Computed values

Sc₂RuGeSi in C2/m, No. 12, (010) surface plane, 8.1 Å film
functional: DFT-PBEsol
density of states within about 0.2 eV of the Fermi level: 0.883 states/eV per atom

InNiO3 in Pnma, (001) surface, 7.6 Å film
functional: DFT (LDA)
density of states within about 0.2 eV of the Fermi level: 0.480 states/eV per atom
spin polarisation near the Fermi level: -21.83 %
largest spin moment on one atom: 0.597 μB

MgLaZnIn₂ in I-4m2, No. 119
functional: DFT-HSE06
density of states within about 0.2 eV of the Fermi level: 0.234 states/eV per atom

CoPt₂Ni in Pmm2, No. 25
functional: DFT-PBEsol
density of states within about 0.2 eV of the Fermi level: 1.137 states/eV per atom
mean Fermi velocity: 2.962 10⁵ m/s
spin polarisation near the Fermi level: -56.12 %
shear modulus (Hill average): 99.13 GPa
Young's modulus (Hill average): 263.2 GPa
largest spin moment on one atom: 1.921 μB

HfNb₂CN₂ in I4mm, No. 107
functional: v2-sregTM
density of states within about 0.2 eV of the Fermi level: 0.297 states/eV per atom

Sc₃IrRh₂Sn₃ in P-62m, No. 189, (10-10) surface plane, 6.4 Å film
functional: DFT (LDA)
density of states within about 0.2 eV of the Fermi level: 0.802 states/eV per atom

Mn4CuAl5 in P4/mmm, (110) surface, 3.9 Å film
functional: DFT-PBEsol
density of states within about 0.2 eV of the Fermi level: 0.790 states/eV per atom
spin polarisation near the Fermi level: -3.63 %
largest spin moment on one atom: 2.695 μB

Ag₄SbSe₄ in C2/m, No. 12, (110) surface plane, 11.0 Å film
functional: DFT-r2SCAN
density of states within about 0.2 eV of the Fermi level: 0.296 states/eV per atom